{"formula": "dehydrated amorphous SiO2 with strained, exposed Si sites and 1.4 free OH/nm²", "case": "surface O atom (bonded to H and Si, and to Al of the adsorbate; 0.3 Å below the adsorbate-free surface's top heavy atom) beside intact adsorbed AlCl3, 0.69 nm⁻² coverage", "xc": "r²SCAN+rVV10", "remark": "one small patch, and a learned potential made the glass; the surface is metastable, as it has a lower form; at best metastable, as a reacted form is lower", "bond distance R(O–H) [Å]": 0.97, "bond distance R(O–Si) [Å]": 1.69, "O–Al bond length to the adsorbate [Å]": 1.91}